Simulation summary

OH-terminated α-cristobalite SiO2(101) with 4.9 OH nm⁻² as single silanols, reaction Zn-O-H* + Zr(NMe2)4 → Zn-O-Zr(NMe2)3* + HNMe2 (next cycle's ligand exchange; following O-H* + ZnMe2 → O-ZnMe* + CH4 and then O-ZnMe* + H2O → O-Zn(OH)* + CH4; the grafted Zn is bonded to one O and one OH of the surface), 1.63 nm² surface cell; transition-state theory on HSE06-D3(BJ)//r2SCAN+rVV10 with a ωB97M-V cluster correction (remark: r2SCAN+rVV10 missed its lab check on barriers; a barrierless path may exist; the products lie above the transition state); log10(k/s⁻¹) from the adsorbed state at 100 °C 8.3; log10(k/s⁻¹) from the adsorbed state at 200 °C 9.3; log10(k/s⁻¹) from the adsorbed state at 300 °C 9.9; log10(k/s⁻¹) from the adsorbed state at 400 °C 10.3
bare β-Si3N4(0001), reaction SiCl3* → SiCl2* + Cl* (further dissociation; following Si2Cl6 → SiCl3* + SiCl3*; the grafted Si is bonded to one N of the surface; SiCl3 = trichlorosilyl), surface cell area 1.50 nm²; transition-state theory on r2SCAN+rVV10 (remark: not checked against measurements; the starting surface has a lower form); log10 of the rate constant in s⁻¹ at 100 °C 4.4; log10 of the rate constant in s⁻¹ at 200 °C 6.1; log10 of the rate constant in s⁻¹ at 300 °C 7.2; log10 of the rate constant in s⁻¹ at 400 °C 8.0
otherwise clean Ge(001)-2×1, reaction SiH2Cl* → SiH2* + Cl* (decomposition of an adsorbed fragment; the group's Cl moves to a surface Ge atom that is three or more bonds from its site, and its Si atom bonds to a surface Ge atom that is two bonds from its site) at the two atoms of one dimer (Ge-SiH2Cl and Ge-Cl), 2.56 nm² cell; transition-state theory on rev-vdW-DF2//r2SCAN+rVV10 (remark: r2SCAN+rVV10 missed its lab check on barriers; a higher saddle may lie on the way; a state with two lone dangling bonds may have a lower, spin-polarized form; other bonds change too; the reference surface relaxed to a lower form); log10 of the rate constant in s⁻¹ at 300 °C 2.0